DFT results

Crystal & Space group & Case & Theory & Remark & Result \\
\hline
C8H6Cl2HgN4 & P2/c & - & r²SCAN+rVV10 & - & shortest C–H bond length 1.08 Å; shortest C–N bond length 1.33 Å; first-neighbor distance r(C–C) 1.39 Å; shortest Hg–N bond length 2.45 Å; shortest Hg–Cl bond length 2.61 Å \\
2H-moly disulfide & - & substitutional O on the S site neighboring a Mo vacancy & HSE & shallow levels aren't counted & highest thermodynamically stable charge state 0 e; lower limit of the stable charge-state range -2 e \\
Cu(IO$_3$)$_2$ (cupric iodate) & P2$_1$/m & (103) face, top layer I, then IO$_3$ (out of Cu$_2$I$_2$O$_6$), 2 O, I, O (out of 3 O), Cu$_2$IO$_3$ (out of Cu$_2$I$_2$O$_6$), 2 O, O and I & r²SCAN+rVV10 & - & change in distance of the outermost I atoms from the slab midplane on relaxation -0.37 Å \\
NiAl2O4 & P4122 & (110) surface, ending in Al over 2 O & r²SCAN+U & - & surface energy 1.49 J m-2 \\